| compound | system | theory | a$_{iso}$(¹⁴N) [MHz] | axial part b of the ¹⁴N hyperfine interaction (A∥ = a$_{iso}$ + 2b) [MHz] | C$_Q$(¹⁴N) [MHz] | Voronoi spin population of the atom [electrons] |
|---|---|---|---|---|---|---|
| beta-Si$_3$N$_4$ | Si-site Mg neighboring N-site O (Mg$_{Si}$–O$_{N}$), charge +1, spin 1, on the N site with 3 Si at a mean 1.74 Å, about C1 symmetry, nucleus: N with 3 Si at 1.74 to 1.77 Å, 2.84 Å from the atom with the most spin | PBEsol on HSE06 geometries | 2.61 | 3.19 | -1.08 | 0.121 |